Computed values

Formula  Space group  Case  Theory  Remark  Result
RaBr₄  P1̄  -  HSE06  -  theoretical E_gap 3.03 eV
(1 0 0) NbVB surface  I4/mmm  6.6 Å thick film  optB88-vdW  doubtful: it includes the strain energy of another functional's geometry  surface energy σ 3.39 J/m²